Computed values

Crystal & Symmetry & Theory & Result \\
\hline
SrCo$_6$As$_4$ & P-6m2 & r²SCAN & shortest Co–As bond length 2.37 Å; shortest Sr–As bond length 2.92 Å \\
LaIrAl$_4$ & Pmma & r²SCAN & shortest Ir–Al bond length 2.38 Å; shortest La–Ir bond length 3.05 Å \\
ZrNiGeAs & P4/nmm & r²SCAN & shortest Ni–As bond length 2.38 Å; closest Ge–Ge contact distance 2.63 Å; shortest Zr–As bond length 2.79 Å \\
Ba$_2$ZnAs$_2$ & P2$_1$/c & r²SCAN+rVV10 & shortest Zn–As bond length 2.30 Å; shortest Ba–As bond length 3.24 Å \\
NaBi(SeO$_4$)$_2$ & C2/m & r²SCAN & shortest Se–O bond length 1.60 Å; shortest Na–O bond length 2.31 Å; shortest Bi–O bond length 2.34 Å \\
SrCu4Ge2 & Cmmm & r²SCAN & shortest Cu–Ge bond length 2.41 Å; shortest Sr–Ge bond length 3.27 Å \\
AgSnVO5 & C2/c & r²SCAN & shortest V–O bond length 1.71 Å; shortest Sn–O bond length 1.98 Å; shortest Ag–O bond length 2.26 Å \\
TiW$_2$ & P-3m1 & r²SCAN & closest W–W contact distance 2.71 Å; closest Ti–Ti contact distance 2.74 Å \\